Simulation summary

We ran PBEsol on r2SCAN geometries on Ni on the Mo site in C1 Mo2 (Pbcn, No. 60) (chemical-potential range limited by precipitation of the pure elements or by vacancies forming spontaneously, without other compounds as competing phases) (remark: not checked against measurements) and found that its solution energy (Mo-rich, Ni from bulk Ni) is 1.18 eV and its solution energy (C-rich, Ni from bulk Ni) is 0.88 eV. When one He atom in amorphous SiBCN containing 8 atomic percent hydrogen (modeled as Si$_{28}$B$_{24}$N$_{54}$C$_{8}$H$_{10}$) (min.-energy site, 1 cell, d(center–nearest atom) = 3.03 Å in pristine glass, min. contact d(He···H) = 3.03 Å) is calculated with r2SCAN+rVV10 (remark: not checked against measurements; the glass is a bond-switching model), the solution energy (from the free gas, negative if bound) is -0.05 eV and the zero-point correction to the solution energy is 0.01 eV. When an interstitial Ca impurity in hydrogenated silicon carbonitride dielectric (amorphous SiCN:H, [H] = 39 at.%) (charge +1, Fermi level at the gap centre, ⟨lowest-energy site⟩ averaged over the simulation cells) is calculated with HSE06 on r2SCAN geometries (remark: not checked against measurements; the glass is a bond-switching model; charge or spin leaves the guest in some cells; the glass settled further in some cells), the solution energy (against a free Ca atom) is -1.53 eV. When H trapped at a vacancy in Ti (P63/mmc) (H next to 5 Ti, including the vacancy's formation, H taken from H2 gas) is calculated with DFT-r2SCAN (remark: not checked against measurements), the solution energy (without zero-point energy) is 1.52 eV and the solution energy (with zero-point energy) is 1.58 eV. We ran DFT-r2SCAN on Ru interstitial in a-Ti$_{35}$Al$_{15}$N$_{50}$ (geometry-optimized from the largest cavities, site average) (remark: not checked against measurements; a learned potential made the glass) and found that its solution energy (against bulk Ru) is 1.33 eV. We ran DFT-r2SCAN on an extra Mo atom in amorphous SiO$_{2}$ with one OH group per six Si (charge +1, Fermi level at the gap centre, ⟨lowest-energy site⟩ averaged over the simulation cells) (remark: not checked against measurements; the glass is a bond-switching model; the glass settled further in some cells) and found that its solution energy (against bulk Mo) is 2.65 eV and its solution energy (against a free Mo atom) is -2.97 eV. When Cu interstitial in a-Sc$_{2}$O$_{3}$ (charge +1, Fermi level at the gap centre, ⟨lowest-energy site⟩ averaged over the simulation cells) is calculated with HSE06 on r2SCAN geometries (remark: not checked against measurements; a learned potential made the glass), the solution energy (against a free Cu atom) is -2.34 eV. We ran DFT-r2SCAN on an extra Al atom in amorphous Al2SiO5 (charge 0, mean over cells' lowest sites) (remark: not checked against measurements; a learned potential made the glass) and found that its solution energy (against bulk Al) is 1.24 eV and its solution energy (against a free Al atom) is -2.34 eV. We ran DFT-r2SCAN on Mo on the Ti site in Al3 Ti1 (I4/mmm, No. 139) (chemical-potential range limited by precipitation of the pure elements or by vacancies forming spontaneously, without other compounds as competing phases) (remark: not checked against measurements) and found that its solution energy (Ti-rich, Mo from bulk Mo) is 0.12 eV and its solution energy (Al-rich, Mo from bulk Mo) is -1.62 eV. We ran DD-PBE0 on r2SCAN geometries on Sr interstitial in a-SiO$_{2}$ (charge state 0, averaged over the lowest-energy site in each cell) (remark: not checked against measurements; a learned potential made the glass) and found that its solution energy (against a free Sr atom) is -1.80 eV. We ran r2SCAN+rVV10 on r2SCAN geometries on an extra Sn atom in hydrogenated amorphous silicon carbonitride (SiCN:H) with 39% H (charge +1, Fermi level at mid-gap, mean over cells' lowest sites) (remark: not checked against measurements; the glass is a bond-switching model) and found that its solution energy (against bulk Sn) is 2.42 eV and its solution energy (against a free Sn atom) is -0.97 eV. We ran DFT-r2SCAN on Y interstitial in a-SiO$_{2}$ (charge state 0, averaged over the lowest-energy site in each cell) (remark: not checked against measurements; a learned potential made the glass) and found that its solution energy (against bulk Y) is 0.22 eV and its solution energy (against a free Y atom) is -3.89 eV.